Computed values

We ran PBE+U on trigonal F18Fe2K9Ti in P-3m1 and found that its formation energy from the elements is -3.06 eV/atom.

When NaBiZr2O6 in R3 is calculated with PBEsol, the formation energy from the elements is -2.65 eV/atom.

When BiSbTe3 in R3m is calculated with PBE+D3(BJ), the formation energy from the elements is -0.18 eV/atom.

We ran PBE+D3(BJ) on hexagonal STeW in P-6m2 and found that its formation energy from the elements is -0.44 eV/atom.

When monoclinic Ge4PdPt3 in Pm is calculated with PET-OMat-S (machine-learned potential), the formation energy from the elements is -0.47 eV/atom.

When tetragonal GePbSi14 in P-42m is calculated with PBEsol, the formation energy from the elements is 0.09 eV/atom.

We ran PBE on hexagonal BiFe6Ga in P-6m2 (magnetic ordering: ferromagnetic) and found that its formation energy from the elements is 0.15 eV/atom.

We ran rVV10 on ReTe2 in Pa-3 and found that its formation energy from the elements is 0.31 eV/atom.